reaction Ir(EtCp)(CO)2* → Ir(EtCp)(CO)* + CO* on Ir(111) precovered with 5.6 CO per nm², in-plane cell area 1.61 nm² / optB88-vdW//rev-vdW-DF2 (remark: the same calculation in rev-vdW-DF2 missed its lab check on clean surfaces' barriers; it binds differently on the clean surface) / energy of the transition state less that on the clean surface, both relative to the gas 0.80 eV
amorphous Ga-Zn oxide (Ga:Zn = 2:1), O atom (neighbours Ga at 1.89 Å (which has 4 O), Ga at 1.91 Å (4 O), Ga at 1.96 Å (5 O); 2.47 Å from the defect) at an O vacancy (charge +2; the missing O was bonded to 3 Ga; nearest metals Ga at 2.2 Å, Ga at 2.2 Å, Ga at 2.8 Å, Ga at 3.3 Å and Zn at 3.4 Å) / LAK with a full core hole on r2SCAN geometries (remark: such values missed their lab check; a learned potential made the glass; includes a lasting rearrangement of the glass) / shift of the onset of the O K-edge absorption (relative to the same atom without the defect) -0.33 eV / shift of the centroid of the O K-edge absorption (relative to the same atom without the defect) -0.14 eV
bare TiO₂ anatase (001), etch step CHF3(g) → CF2 (near the surface, with no covalent bond to it) + F (on 1 Ti) + H (on 1 O), with the surface's Ti-O parted (CHF3 breaking its C-F bond), surface area of 1.28 nm² per cell / RPBE//r2SCAN+rVV10 (remark: not checked against measurements; a higher saddle may lie on the way; other bonds change too; the saddle covers only a later part of the step; the surface is metastable, as it has a lower form) / activation barrier (from the adsorbed state) 0.50 eV / transition-state energy (relative to the separated reactants) 0.60 eV / overall barrier (largest rise from any state to a later one) 0.60 eV
amorphous indium gallium zinc oxide with an atomic ratio of In:Ga:Zn = 1:1:2, Zn atom (bonded to 4 O; 2.78 Å from the defect) at an O vacancy with one H 2.2 Å away (charge -1; as H on metal; the missing O was bonded to 2 Ga and 1 Zn; the metals nearest to the vacant site are Ga at 1.6 Å, Zn at 1.7 Å, Ga at 2.7 Å, Zn at 3.1 Å and Zn at 3.2 Å) / HSE06 on r2SCAN geometries (remark: such values missed their lab check; a learned potential made the glass; metals trap two of the electrons, and in HSE06 such forms are almost never as stable as charge +1; includes a lasting rearrangement of the glass) / quadrupole coupling C_Q of ⁶⁷Zn 11.0 MHz
Pd2 supported on trimethylsilylated α-cristobalite SiO₂(101) with OSiMe3 and OH surface densities of 2.4 and 2.4 nm⁻², respectively, most favorable adsorption geometry found, cluster unreacted with the surface / r2SCAN+rVV10 (remark: this method missed its lab check; may include a change of the surface itself; an atom lies within the surface; rests on an intact structure that is metastable against reacting with the surface; this method wrongly makes the bulk metal magnetic) / energy per atom relative to the bulk metal 2.42 eV
amorphous In-Zn oxide (In:Zn = 2:1), In atom (bonded to 5 O and 1 H; to 6 O without the defect; 1.94 Å from the defect) at an O vacancy holding two H (charge +2; as one H on metal and a hydroxyl; the missing O was bonded to 4 In; nearest metals In at 1.9 Å, In at 2.0 Å, In at 2.4 Å, In at 2.6 Å and In at 3.3 Å) / LAK on r2SCAN geometries (remark: such values missed their lab check, which had only other elements; a learned potential made the glass; includes a lasting rearrangement of the glass) / quadrupole coupling C_Q of ¹¹⁵In -210 MHz
bare monoclinic-phase HfO₂ (001) substrate, C atom (in C4F4; bonded to F and 2 C) of reacted hexafluorobutadiene (split into C4F4 (on Hf and O) and 2 × F (on Hf)), adsorbed at a surface density of 0.95 × 10¹⁴ per cm² / HSE06 ΔSCF on r2SCAN+rVV10 geometries (remark: not checked against measurements; the surface is metastable, as it has a lower form; other products may be lower; less sure, as electrons probably drifted into a level that the hole pulls down) / core-level C 1s binding-energy shift (relative to C bonded to 2 C and F in gaseous C4F6) -1.04 eV
Mn_3 cluster adsorbed on Mo(110), most stable horizontal arrangement / r2SCAN+rVV10 (remark: its magnetic state differs between methods) / shortest Mn-Mn distance within the cluster 2.82 Å / shortest distance to a surface Mo atom 2.58 Å / net Bader charge on the cluster 0.52 e / net Hirshfeld spin moment on the cluster 12.9 μB / adhesion energy against the free cluster frozen in this shape (positive if bound) 8.61 eV
PSG with a cation fraction P/(P + Si) of 1/9 (model Si₃₂P₄O₇₄), reaction P=O + H2 → P(H)-OH of one molecule with one P=O bond, for one 1.45 Å double bond taken because it yields a low product, the attacked P being bonded to 4 O and the double-bonded O to 1 P / PBE0-D3(BJ) on r2SCAN+rVV10 geometries (remark: the same calculation in r2SCAN+rVV10 missed its lab check on reaction energies; the glass is a bond-switching model) / reaction energy (from the free gas and the empty glass, negative if favourable) 0.45 eV
gaseous Ti(C11H19N2)3(C4H6N3) (C11H19N2 has SMILES CC(C)(C)c1cc(C(C)(C)C)[n-]n1, C4H6N3 has SMILES Cc1n[n-]c(C)n1), from the P21/c crystal, 4 f.u. per primitive cell, disorder replaced by an ordered model / rev-vdW-DF2 / dipole moment 4.66 D / mean Ti-N bond length 2.040 Å
4H-SiC, Ta replacing Si, 4H polytype, charge 0, spin 1/2, on the quasi-cubic site of Si, about C1 symmetry, nucleus: C with 3 Si at 1.87 to 1.88 Å and 1 Ta at 2.12 Å, 2.12 Å from the atom with the most spin / HSE (remark: not fully relaxed) / principal ¹³C hyperfine value (smallest in size) -13.3 MHz / principal ¹³C hyperfine value (middle in size) -16.5 MHz / principal ¹³C hyperfine value (largest in size) -17.8 MHz / core-polarization part of the isotropic ¹³C hyperfine coupling 1.02 MHz
gas-phase ion-pair formation e⁻ + In(MeCp)Me → InMe⁺ + MeCp⁻ + e⁻ / CCSD(T)//ωB97X-D3(BJ) (remark: not checked against measurements) / thermochemical threshold energy at 0 K 6.90 eV
ZnInGaO₄ (R3m, No. 160), Co replacing In, ordered model, charge q = 0, n_def = 1×10²⁰ cm⁻³ / PBEsol (partly with r2SCAN force constants) + T-matrix and Boltzmann transport (remark: the same calculation in r2SCAN missed its lab check; the real, disordered material conducts heat much less well) / mean phonon-defect scattering rate from the force-constant change alone (0.5 THz) 0.0067 ns⁻¹ / mean phonon-defect scattering rate from the force-constant change alone (1 THz) 0.11 ns⁻¹ / mean phonon-defect scattering rate from the force-constant change alone (1.5 THz) 0.58 ns⁻¹ / mean phonon-defect scattering rate from the force-constant change alone (3 THz) 19 ns⁻¹
a shorted capacitor of tetragonal (P4mm) BaTiO3 (001) on SrO-ended SrRuO3(001) and under Au(001), 17 cation planes thick, ending in TiO2, cubic perovskite SrRuO3 and fcc Au strained to fit the film, abrupt single-domain model, polarized away from the top interface, reached by spontaneous reversal from the opposite polarity / r2SCAN+rVV10 (remark: not checked against measurements; a band edge is near the Fermi level in r2SCAN+rVV10, so carriers may spill into the film) / out-of-plane zero-field polarization of the structure in the film's middle 33.4 μC/cm²
Ru(0001), with a full layer of H in fcc hollows, In atom (in a molecule with no bond to the surface; bonded to 3 C) of intact adsorbed InMe3, coverage 0.99 per nm² / RPBE ΔSCF on r2SCAN+rVV10 geometries (remark: not checked against measurements; a charge-transfer final state, so the main line may lie higher) / core-level In 3d5/2 binding-energy shift (relative to In bonded to 3 C in gaseous InMe3, after adding the adsorbate-free surface's work function) -2.09 eV
the gas-phase ligand exchange ScBr3 + SiH2Cl2 → ScHBr2 + SiHBrCl2 / ωB97M-V//ωB97X-D3(BJ) / Eckart tunneling factor at the highest transition state (100 °C) 1 / Eckart tunneling factor at the highest transition state (200 °C) 1 / Eckart tunneling factor at the highest transition state (300 °C) 1 / Eckart tunneling factor at the highest transition state (400 °C) 1
gas-phase ligand exchange NbCp(CO)4 + AlCl3 → NbCl(CO)4 + AlCpCl2 / transition-state theory with Eckart tunneling on PW6B95-D3(BJ)//ωB97X-D3(BJ) (remark: not checked against measurements; in ωB97M-V at 300 °C it's limited by the products' separation, so only an upper bound; one step's saddle wasn't found in DFT) / log10 of the rate constant in cm³ molecule⁻¹ s⁻¹ (100 °C, high-pressure limit) -29.7 / log10 of the rate constant in cm³ molecule⁻¹ s⁻¹ (200 °C, high-pressure limit) -25.2 / log10 of the rate constant in cm³ molecule⁻¹ s⁻¹ (300 °C, high-pressure limit) -22.3 / log10 of the rate constant in cm³ molecule⁻¹ s⁻¹ (400 °C, high-pressure limit) -20.3
third intermediate in the aqueous cleavage of the Si-O bond of SiF3-OTi(OH)3 (a cluster model of a silicate of Ti) by HF, 3 further explicit waters, etchant at 1 mol/L, associative path; at this point: adduct / B3LYP-D4/C-PCM / Si-O distance (bond to the leaving group) 1.809 Å
amorphous-phase Al₃O₃N, reaction Al-N + H2 → Al-H + H-N of one molecule with one Al-N bond, single typical site, bond length 1.97 Å, target Al coordination: 3 O and 2 N, leaving N coordination: 4 Al, angles to the bond at N: 88°, 98°, 124° / r2SCAN+rVV10 (remark: a learned potential made the glass; other bonds change too) / zero-point correction to the energy of the molecule beside the bond before it reacts (relative to the free gas and the empty glass) 0.20 eV / zero-point correction to the transition-state energy (relative to the free gas and the empty glass) 0.11 eV / zero-point correction to the reaction energy (from the free gas and the empty glass) 0.26 eV
Ga-doped monoclinic ZrO₂ (P21/c) with Ga on 6.25% of cation sites and charge-compensating vacancies on 1.56% of O sites, coherent with the (001) plane of the polar phase at +2% biaxial strain, in its own most stable orientation, one SQS supercell (Zr₃₀Ga₂O₆₃) / HSE06 on r2SCAN+rVV10 geometries (remark: not checked against measurements) / energy relative to the polar Pca21 film -89.2 meV per formula unit
zinc-blende Ge₀.₅Si₀.₅, Ag replacing Ge, ordered host, defect in charge state -1, excluding free-carrier scattering / HSE06 (partly with r2SCAN force constants) + T-matrix and Boltzmann transport (remark: the same calculation in r2SCAN missed its lab check on dopants that give free carriers; rough, as its electronic state depends on the k-points; the real, disordered material conducts heat much less well; the force constants are rough) / lattice thermal conductivity at 300 K (1e17 defects/cm³) 130 W/(m K) / lattice thermal conductivity at 300 K (1e18 defects/cm³) 113 W/(m K) / lattice thermal conductivity at 300 K (1e19 defects/cm³) 74.1 W/(m K) / lattice thermal conductivity at 300 K (1e20 defects/cm³) 31.1 W/(m K)
surface-hydroxylated α-Al₂O₃(0001) with bridge-bonded OH at an areal density of 15.3 nm⁻², band of the O-H stretch of weakly hydrogen-bonded OH bonded to two Al (the lower in wavenumber of 2 such; one mode per cell) at the reacting site before the step O-SiMe3* + ZnEt2 → O-ZnEt* + SiMe3Et (earlier: SiMe3(NMe2) binds at O-H and loses NMe2 as HNMe2), in-plane cell area of 1.4 nm² / GGA-PBEsol (remark: not checked against measurements; rough, from few k-points) / infrared intensity (per cell, summed over both in-plane directions) 47 km/mol
the gas-phase dissociation Ti(CH2Ph)Cl3⁺ → TiCl3⁺ + CH2Ph / ωB97M-V//ωB97X-D3(BJ) (remark: not checked against measurements) / dissociation energy at 0 K 2.68 eV
zinc-blende GaAs, Ga-on-As antisite defect next to N replacing As, charge -2, Cs symmetry, local vibrational mode: the highest of 3 / HSE06 at r2SCAN's lattice / harmonic wavenumber (64-site cell, one k-point) 493 cm-1